alpha-molybdenum disilicide in I4/mmm, +1.2% uniaxial strain along [001]
functional: PBE
lowest optical phonon at the zone centre (negative if imaginary): 266.1 cm⁻¹

hexagonal Pd₆Ge₂Si in P6̄
functional: PET-OMat-S (machine-learned potential)
lowest optical phonon at the zone centre (negative if imaginary): 10.30 cm⁻¹

trigonal CuIr₃Ni₂ in P3m1
functional: PET-OMat-S (machine-learned potential)
lowest optical phonon at the zone centre (negative if imaginary): 45.80 cm⁻¹

rhombohedral Zn₂AsBr in R3̄m
functional: MACE-MPA-0 (machine-learned potential)
lowest optical phonon at the zone centre (negative if imaginary): -64.75 cm⁻¹

tetragonal AlBN₂ in P4̄m2
functional: LDA
lowest optical phonon at the zone centre (negative if imaginary): 435.5 cm⁻¹

1T-SnSe2 in P-3m1
functional: PBE+D3(BJ)
lowest optical phonon at the zone centre (negative if imaginary): 123.3 cm⁻¹

L11 NiCu, at 1.5 GPa
functional: PBEsol
lowest optical phonon at the zone centre (negative if imaginary): 139.8 cm⁻¹

monoclinic TiNb₅ in P2/m
functional: PET-OMat-S (machine-learned potential)
lowest optical phonon at the zone centre (negative if imaginary): 73.32 cm⁻¹

rhombohedral ordered Ge₀.₂₅Si₀.₇₅ in R3m, at 4 GPa
functional: PBE
lowest optical phonon at the zone centre (negative if imaginary): 87.76 cm⁻¹

rhombohedral Y₂GaAlO₆ in R3
functional: MACE-MPA-0 (machine-learned potential)
lowest optical phonon at the zone centre (negative if imaginary): 153.6 cm⁻¹

cubic titanium dioxide in Fm3̄m
functional: PBE
lowest optical phonon at the zone centre (negative if imaginary): -84.80 cm⁻¹

hexagonal Zr₃Mn₃Sn₂ in P6̄m2
functional: MACE-MPA-0 (machine-learned potential)
lowest optical phonon at the zone centre (negative if imaginary): 24.31 cm⁻¹

BaPbSn2O6 in Pmm2
functional: MACE-MPA-0 (machine-learned potential)
lowest optical phonon at the zone centre (negative if imaginary): 43.79 cm⁻¹

Ga4TeSe2S in P3m1
functional: PBEsol+D3
lowest optical phonon at the zone centre (negative if imaginary): 24.10 cm⁻¹

trigonal MgB₂Br₈ in P3̄m1
functional: PET-OMat-S+D3(BJ) (machine-learned potential)
lowest optical phonon at the zone centre (negative if imaginary): -49.67 cm⁻¹

trigonal Mo₂Ru₂CP₃ in P3m1
functional: PET-MAD-S 1.6 (machine-learned potential)
lowest optical phonon at the zone centre (negative if imaginary): 96.38 cm⁻¹

rhombohedral SnCdSeTe in R3m
functional: rVV10
lowest optical phonon at the zone centre (negative if imaginary): 46.06 cm⁻¹

rutile MgF2 in P42/mnm, -4.5% uniaxial strain along [100]
functional: PBEsol
lowest optical phonon at the zone centre (negative if imaginary): 89.21 cm⁻¹
mean electronic relative permittivity: 2.006
observed: unstrained MgF2 (rutile, P42/mnm): electronic permittivity 1.9

orthorhombic ordered Si₀.₅Ge₀.₅ in Pmma, +1% biaxial strain in the (001) plane
functional: PET-OMat-S (machine-learned potential)
lowest optical phonon at the zone centre (negative if imaginary): 104.0 cm⁻¹

Sn5C3 in P-43m
functional: r2SCAN
lowest optical phonon at the zone centre (negative if imaginary): 75.73 cm⁻¹

Cu4In3ScO8 in C2/m
functional: MACE-MPA-0+D3(BJ) (machine-learned potential)
lowest optical phonon at the zone centre (negative if imaginary): 57.09 cm⁻¹

rhombohedral ordered CdS₀.₅Se₀.₅ in R3m, -1% biaxial strain in the (0001) plane
functional: SevenNet-l3i5+D3(BJ) (machine-learned potential)
lowest optical phonon at the zone centre (negative if imaginary): 30.80 cm⁻¹

monoclinic H₁₂CrAs₄Cl₂I in C2/m
functional: PET-OMat-S (machine-learned potential)
remark: doubtful: it relaxed to a cell whose proportions differ from the given one's by over 8%
lowest optical phonon at the zone centre (negative if imaginary): 25.43 cm⁻¹

trigonal In₄GaAs₃N₈ in P3m1
functional: PET-OMAD-S (machine-learned potential)
lowest optical phonon at the zone centre (negative if imaginary): 33.68 cm⁻¹